DFT (r2SCAN) run on monoclinic Gd2MoO6 in No. 15 finished: largest sphere-integrated spin magnetisation = 6.85 μB, energy difference E_non-AM − EAM between the most stable non-altermagnetic and altermagnetic orders = -0.2 meV per magnetic atom
r2SCAN+rVV10 run on monoclinic NbS6Ta2 in No. 12 finished: intensity reflection coefficient at 450 nm = 25 %, intensity reflection coefficient at 550 nm = 47 %, intensity reflection coefficient at 633 nm = 46 %, intensity reflection coefficient at 650 nm = 47 %
r2SCAN+U+rVV10 run on triclinic Br5MoTl in No. 2 finished: formation energy = -0.73 eV atom⁻¹
r2SCAN+U run on YNi2SbO6 in R3 finished: unsigned on-site spin magnetic moment (Ni, w/ SOC) = 1.68 μB
DFT (r2SCAN) run on monoclinic Ag2Ca3Ge4 in No. 12 finished: shortest Ge–Ge bond length = 2.51 angstrom, shortest Ag–Ge bond length = 2.59 angstrom, shortest Ca–Ge bond length = 3.01 angstrom
DFT (r2SCAN) run on Y2NiP2 in P63/mmc finished: bare Drude plasma energy = 2.70 eV, minimum unscreened plasma energy over polarizations = 1.77 eV, first (lowest) plasmon energy = 16.74 eV, total solar absorptance of an opaque surface = 58 %, fraction of daylight transmitted by a 10-nm-thick film = 38 %, spectral extent of optical hyperbolicity = 0.21 eV
DFT (r2SCAN) run on trigonal Ti2W in No. 164 finished: real part of the dielectric function at 633 nm = -3.5, imaginary dielectric function ε2(633 nm) = 15
DFT (r2SCAN) run on monoclinic CuLa2Pd in No. 11 finished: reflectance dip wavelength = 450 nm, dip reflectivity R_dip = 38 %